We ran HSE06 hybrid DFT on orthorhombic Nb6WFe in Amm2, no. 38 and found that its calculated band gap is 0.00 eV.